Simulation summary

amorphous Ga2O3, O atom (neighbours Ga at 1.85 Å (which has 4 O), Ga at 1.88 Å (5 O), Ga at 2.12 Å (6 O); 2.18 Å from the defect) at an O vacancy (charge +1; the missing O was bonded to 4 Ga; nearest metals Ga at 1.7 Å, Ga at 2.1 Å, Ga at 2.2 Å, Ga at 2.3 Å and Ga at 3.3 Å) by LAK on r2SCAN geometries (remark: not checked against measurements; a learned potential made the glass; this form is never the stable one in HSE06) → contact hyperfine parameter for O-17 -74.6 MHz, principal ¹⁷O HFCC (smallest in magnitude) -62.2 MHz, principal value of A(¹⁷O) with the second-largest magnitude -62.9 MHz, principal ¹⁷O hyperfine coupling constant of largest magnitude -98.6 MHz
low-density a-InGaZnO4 model with ρ = 5.24 g·cm⁻³, O atom (neighbours Ga at 1.84 Å (which has 4 O), Zn at 1.86 Å (3 O), In at 2.17 Å (4 O); 2.33 Å from the defect) at an O vacancy (charge +1; the missing O was bonded to 1 In and 3 Zn; nearest metals In at 1.9 Å, Zn at 2.3 Å, Zn at 2.3 Å, Zn at 2.5 Å and Ga at 3.8 Å) by r2SCAN (remark: not checked against measurements; a learned potential made the glass; this form is never the stable one in HSE06) → contact hyperfine parameter for O-17 -82.0 MHz, principal ¹⁷O HFCC (smallest in magnitude) -72.0 MHz, principal value of A(¹⁷O) with the second-largest magnitude -72.0 MHz, principal ¹⁷O hyperfine coupling constant of largest magnitude -101 MHz
In-Ga-Zn oxide (amorphous, 1:3:6 metal atomic ratio), O atom (neighbours Zn at 1.91 Å (which has 3 O), Zn at 1.97 Å (4 O), Zn at 2.17 Å (4 O), In at 2.18 Å (5 O); 1.92 Å from the defect) at an O vacancy holding one H (charge 0; as H on metal; the missing O was bonded to 1 In and 2 Zn; nearest metals Zn at 1.8 Å, In at 2.2 Å, Zn at 2.5 Å, Zn at 2.8 Å and Zn at 3.0 Å) by r2SCAN (remark: not checked against measurements; a learned potential made the glass; it may ionize in a larger cell; this form is never the stable one in HSE06) → contact hyperfine parameter for O-17 -79.0 MHz, principal ¹⁷O HFCC (smallest in magnitude) -64.0 MHz, principal value of A(¹⁷O) with the second-largest magnitude -64.0 MHz, principal ¹⁷O hyperfine coupling constant of largest magnitude -109 MHz
In-Ga-Zn oxide (amorphous, 1:4:1 metal atomic ratio), O atom (neighbours Ga at 1.83 Å (which has 3 O), Ga at 1.86 Å (4 O), Zn at 1.98 Å (4 O); 3.03 Å from the defect) at an O vacancy holding two H (charge +1; as H2; the missing O was bonded to 3 Ga; nearest metals Ga at 1.9 Å, Ga at 2.4 Å, Ga at 2.8 Å, Ga at 3.0 Å and Ga at 3.2 Å) by r2SCAN (remark: not checked against measurements; a learned potential made the glass; this form is never the stable one in HSE06) → contact hyperfine parameter for O-17 -59.5 MHz, principal ¹⁷O HFCC (smallest in magnitude) -48.1 MHz, principal value of A(¹⁷O) with the second-largest magnitude -49.1 MHz, principal ¹⁷O hyperfine coupling constant of largest magnitude -81.4 MHz